First-principles data

formula  case  method  remark  Marcus-theory energy barrier to electron capture, initial charge +1 [eV]
hexagonal gallium nitride  Vac_Ga–B_Ga, net magnetization 2 μB (q = +1), 3 μB (q = 0)  HSE06  the same atoms are lower as another defect; may be a broken-symmetry spin state; the spin is unsure; the carrier's state changes on the way, so the curve is extrapolated; the carrier changes its orbital on the way; such barriers missed their lab check, and real ones can be far lower  2.17